With DFT (r2SCAN), we obtain for Cs$_2$CaF$_4$ (space group I4/mmm, No. 139) a clamped-ion permittivity ε$_∞$ computed with the r2SCAN functional of 2.25.

With DFT (r2SCAN), we obtain for cubic perovskite strontium metasilicate a clamped-ion permittivity ε$_∞$ computed with the r2SCAN functional of 3.67.

Calculations on KTaI$_3$Cl$_3$ (space group R3m, No. 160) with DFT (r2SCAN) yield a clamped-ion permittivity ε$_∞$ computed with the r2SCAN functional of 4.01.

Calculations on Sr2Sb2O2S3 (space group P2/c) with DFT (r2SCAN) yield a clamped-ion permittivity ε$_∞$ computed with the r2SCAN functional of 6.85.

Calculations on Li$_3$CuI$_4$ (space group P-43m, No. 215) with DFT (r2SCAN) yield a clamped-ion permittivity ε$_∞$ computed with the r2SCAN functional of 3.52.

With DFT (r2SCAN), we obtain for Sr2PCl (space group R-3m) a clamped-ion permittivity ε$_∞$ computed with the r2SCAN functional of 4.83.

Calculations on HgAl2O4 (space group C2/m) with DFT (r2SCAN) yield a clamped-ion permittivity ε$_∞$ computed with the r2SCAN functional of 4.06.

With DFT (r2SCAN), we obtain for CsLa$_2$Br$_4$Cl (space group I4/mcm, No. 140) a clamped-ion permittivity ε$_∞$ computed with the r2SCAN functional of 10.19.

Calculations on SrMgAsF (space group P4/nmm, No. 129) with DFT (r2SCAN) yield a clamped-ion permittivity ε$_∞$ computed with the r2SCAN functional of 5.51.

With DFT (r2SCAN), we obtain for ZnAl$_3$TiN$_5$ (space group R3m, No. 160) a clamped-ion permittivity ε$_∞$ computed with the r2SCAN functional of 6.63.

With DFT (r2SCAN), we obtain for Cs$_2$Sn$_2$O$_3$ (space group I2$_1$3, No. 199) a clamped-ion permittivity ε$_∞$ computed with the r2SCAN functional of 4.27.

With DFT (r2SCAN), we obtain for Rb$_2$TlInH$_4$ (space group Amm2, No. 38) a clamped-ion permittivity ε$_∞$ computed with the r2SCAN functional of 7.21.

With DFT (r2SCAN), we obtain for ordered Mg$_{0.5}$Cd$_{0.5}$N$_6$ (space group I-4, No. 82) a clamped-ion permittivity ε$_∞$ computed with the r2SCAN functional of 1.53.

With DFT (r2SCAN), we obtain for K2P3 (space group Fmmm) a clamped-ion permittivity ε$_∞$ computed with the r2SCAN functional of 4.59.

Calculations on beryllium metaphosphate (BeP$_2$O$_6$) (space group Fdd2, No. 43) with DFT (r2SCAN) yield a clamped-ion permittivity ε$_∞$ computed with the r2SCAN functional of 2.32.

Calculations on ordered LiSr$_{0.5}$Ca$_{0.5}$H$_3$ (space group Fm-3m, No. 225) with DFT (r2SCAN) yield a clamped-ion permittivity ε$_∞$ computed with the r2SCAN functional of 4.48.